When lithium at the carbon position (LiC) in 3C-carborundum in F-43m is calculated with HSE06 hybrid DFT (remark: a further charge may be stable), the q_max (stable charge states) is 3 e and the lowest stable charge state is 0.00 e.